ordered In0.2Ga0.8N in R3m was studied in DFT (r2SCAN), where its me* equals 0.12 m_e.
Within DFT-PBEsol, TaK2SbO6 in P4/mmm is found to have a V/N of 13 A^3/atom.
Nb2TaCN2 in P-6m2 was studied in DFT-PBE (remark: doubtful: it includes the strain energy of another functional's geometry), where its E_f equals -0.9 eV per atom.
Within DFT (r2SCAN), Sn2S3Se in Imm2 (-2.4% uniaxial strain along [100]) is found to have a me* of 0.38 m_e.
Within DFT-PBEsol, FeLi2P2S6 in P312 is found to have an E_f of -0.6 eV per atom.
Within PET-OMAD-S (machine-learned potential), MoZr5N6 in P-6m2 is found to have a lowest zone-centre optic mode frequency (negative when imaginary) of 76.57 1/cm.
Ti2ZrN3 in P-3m1 (P-3m1 order with 17% unlike pairs) was studied in DFT-PBE (remark: doubtful: it includes the strain energy of another functional's geometry), where its total energy minus that of the P-3m1 configuration in which 33% of pairs are unlike equals 1.265 meV atom⁻¹.
Within MACE-MPA-0+D3(BJ) (machine-learned potential), AlB5N6 in R32 (+0.8% uniaxial strain along [11-20]) is found to have a V/N of 9 A^3/atom.